We ran LAK on r2SCAN geometries on a Zn atom (bonded to 5 O; to 4 O without the defect; 2.49 Å from the defect) at interstitial H (charge -1; as a hydroxyl; nearest metals Zn at 2.5 Å, Zn at 2.6 Å, Ga at 2.7 Å, Zn at 2.7 Å and Ga at 2.7 Å) in amorphous Ga-Zn-O with Ga:Zn = 1:2 (remark: such values missed their lab check; a learned potential made the glass; metals trap two of the electrons, and in HSE06 such forms are almost never as stable as charge +1; includes a lasting rearrangement of the glass) and found that its quadrupole coupling C_Q of ⁶⁷Zn is -26.9 MHz. We ran RPBE//r2SCAN+rVV10 on the reaction Zr-O-H* + SiH3(NiPr2) → Zr-O-SiH3* + HNiPr2 (next cycle's ligand exchange; following O-H* + ZrCl4 → O-ZrCl3* + HCl and then O-ZrCl3* + H2O → O-ZrCl2(OH)* + HCl and then O-ZrCl2(OH)* + H2O → O-ZrCl(OH)2* + HCl and then O-ZrCl(OH)2* + H2O → O-Zr(OH)3* + HCl; the grafted Zr is bonded to one O and one OH of the surface) on (101)-oriented alpha-cristobalite SiO$_2$ with a silanol number of 4.9 OH/nm2 (all single silanols) (cell area 1.63 nm²) (remark: not checked against measurements) and found that its adsorption energy before reaction (negative if bound) is 0.64 eV and its reaction energy (from the separated reactants to the separated products) is -0.67 eV. We ran HISS on cadmium on the titanium site (Cd$_{Ti}$) in antiferrodistortive TiSrO$_3$ (net magnetization 1 μB (q = +1), 0 μB (q = 0), metastable geometry for q = 0) (remark: depends on the cell's size; may include a distortion of the host itself; such values missed their lab check) and found that its effective phonon energy (charge +1, along the +1/0 configuration coordinate) is 31 meV, its relaxation energy (charge 0, from the geometry of charge +1) is 1.68 eV, its Huang Rhys factor (charge 0, from the geometry of charge +1) is 49, its effective phonon energy (charge 0, along the +1/0 configuration coordinate) is 30 meV and its emission width at 0 K (electron capture at charge +1) is 0.63 eV. When an F atom (bonded to Ga of the surface; F-surface Ga 1.76 Å) of reacted NF3 (split into FN (on As and Ga) and 2 × F (on Ga)) on clean GaAs(110) slab (surface coverage 0.74 nm⁻²) is calculated with PBEsol ΔSCF on r2SCAN+rVV10 geometries (remark: its lab check passed, but had no case like this; other products may be lower), the core-level F 1s binding energy (from the vacuum level of the adsorbate-free surface, calibrated to one measured line) is 688.49 eV. We ran PBE0-D3(BJ)/SMD//B3LYP-D4 on the SiF$_3$-OSi(CH$_3$)$_3$ cluster (model of a silylated oxide or low-k film) undergoing Si-O bond scission by water in aqueous solution (3 additional explicit water molecules, pure water, associative mechanism) (remark: this method missed its lab check; the change with temperature is unreliable) and found that its log10 of the Eyring rate per bond in s⁻¹ (80 °C, in pure water) is 4.8 and its log10 of the Eyring rate per bond in s⁻¹ (160 °C, in pure water) is 4.7. When a free-standing (0001) film of 6 cation layers cut from wurtzite (P63mc) ZnO (2×2 cell, with 4 × (OH⁻ added on the positive face and H⁺ added on the negative face) per 36 Å² cell) is calculated with r2SCAN+rVV10 (remark: not checked against measurements; without spin, though a triplet is lower in r2SCAN+rVV10), the change from the bulk in the spacing between cation layers 1 and 2 (counted from the polarization's positive face) is 8.8 %, the change from the bulk in the spacing between cation layers 2 and 3 (counted from the polarization's positive face) is 1.9 %, the change from the bulk in the spacing between cation layers 3 and 4 (counted from the polarization's positive face) is 0.4 %, the change from the bulk in the spacing between cation layers 4 and 5 (counted from the polarization's positive face) is 0.3 % and the change from the bulk in the spacing between cation layers 5 and 6 (counted from the polarization's positive face) is 0.1 %. We ran ωB97M-V/SMD//B3LYP-D4 on the aqueous SiF$_3$-Ge(SiH$_3$)$_3$ + HF$_2$⁻ reaction (Si–Ge cleavage, SiGe cluster model) (1 M etchant, 3 more waters treated explicitly, associative channel) (remark: this method missed its lab check) and found that its electronic energy of the product complex relative to the separated reactants is -202.8 kJ/mol. We ran r2SCAN+rVV10//rev-vdW-DF2 on adsorbed Rh(CH$_2$CHCH$_2$)$_3$ on Rh(111) with preadsorbed H at 5.1 atoms/nm² (supercell area of 1.57 nm²) (remark: the same calculation in rev-vdW-DF2 missed its lab check on clean surfaces; it may split as it lands; the slab's lower magnetic state isn't used) and found that its change in adsorption energy from the clean surface (positive if weaker) is 0.06 eV. We ran DFT (r2SCAN) on the silicon–aluminum complex (Si$_{Hf}$–Al$_{Hf}$) in ZrHfO$_4$ (space group Pc, monoclinic) (ordered alloy, ground-state structure in each charge state) (remark: not checked against measurements) and found that its lowest principal value of the elastic dipole (positive if it expands the crystal) (charge -1, Fermi level at the valence band top) is -11.9 eV, its middle principal value of the elastic dipole (positive if it expands the crystal) (charge -1, Fermi level at the valence band top) is 6.0 eV and its highest principal value of the elastic dipole (positive if it expands the crystal) (charge -1, Fermi level at the valence band top) is 12.0 eV. When *CH$_3$C(CH$_3$)NC(CH$_3$)NCH(CH$_2$)CH$_2$ → *CH$_3$C(CH$_2$)NC(CH$_3$)NCH(CH$_2$)CH$_2$ + *H on NiAl(100) (Al-terminated) is calculated with optB88-vdW//rev-vdW-DF2 (remark: the same calculation in rev-vdW-DF2 missed its lab check), the activation barrier from the adsorbed reactant is 1.23 eV. We ran rev-vdW-DF2 on the band of the O-H stretch of OH bonded to two Al (the lower in wavenumber of 2 such; one mode per cell) at the reacting site before the step O-H* + Si(nPr)Cl3 → O-Si(nPr)Cl2* + HCl on hydroxyl-covered (0001) face of alpha-Al$_2$O$_3$ with 15.3 bridged OH groups/nm² (1.4 nm² surface cell) (remark: such values missed their lab check in r2SCAN+rVV10) and found that its harmonic wavenumber is 3672 cm-1. When gaseous IrMe(CO)3 (name: tricarbonyl(methyl)iridium) is calculated with binary-encounter-Bethe (BEB) theory on G0W0 levels//ωB97X-D3(BJ) (remark: not checked against measurements), the electron-impact ionization rate coefficient (Maxwellian electrons, kT = 2 eV) is 7.2e-16 m³/s, the electron-impact ionization rate coefficient (Maxwellian electrons, kT = 3 eV) is 4.8e-15 m³/s, the electron-impact ionization rate coefficient (Maxwellian electrons, kT = 5 eV) is 2.7e-14 m³/s and the electron-impact ionization rate coefficient (Maxwellian electrons, kT = 10 eV) is 1.3e-13 m³/s. We ran rev-vdW-DF2 on the band of the antisymmetric Si-N stretch of NH bonded to two Si (mixed with the Si-O stretch of OH bonded to Si; bend of OH bonded to Si; 11 modes per cell) on β-Si3N4(0001) with 6.0 OH and 6.0 NH per nm² (1.5 nm² cell) (remark: such values missed their lab check in r2SCAN+rVV10) and found that its harmonic wavenumber (intensity-weighted mean) is 926 cm-1. We ran harmonic transition-state theory on rev-vdW-DF2 on the reaction SiH3CH3* → SiH2CH3* + H* on Si-terminated PtSi(011) (axes b < a < c) precovered with 7.6 F per nm² (1.58 nm² cell) (remark: this method missed its lab check on clean surfaces' barriers; the surface itself rearranges; the layer rearranges into a lower form than its reference; it may split as it lands; the layer has a lower arrangement that the search missed; the saddle has no imaginary mode on a rigid slab; counts from the reactant's rearranged layer; the top may be too high, as its layer is in a higher form than the reactant's; may include a further rebuilding of the surface) and found that its log10 of the forward rate constant in s⁻¹ (200 °C) is 4.6, its log10 of the forward rate constant in s⁻¹ (300 °C) is 5.9 and its log10 of the forward rate constant in s⁻¹ (400 °C) is 6.9. When Ar migration by the interstitial mechanism in ZrSi2 (space group Cmcm) (at rest Ar takes a site of Si and pushes that atom out, at the highest saddle for diffusion along [100], Ar next to 3 Zr and 8 Si, host Si displaced off the lattice sites) is calculated with DFT (r2SCAN) (remark: rough, from a coarse k-mesh), the relaxation volume is 29.0 Å³. When a Ga atom (bonded to 4 O at 1.81 to 1.87 Å) (the highest in coupling of 3 such) in amorphous Ga-Zn-O with Ga:Zn = 1:1 (sample 8, generated by quenching, no defect introduced) is calculated with DFT (r2SCAN) (remark: such values missed their lab check; a learned potential made the glass), the quadrupole coupling C_Q of ⁷¹Ga is 14.8 MHz and the field-gradient asymmetry η is 0.57.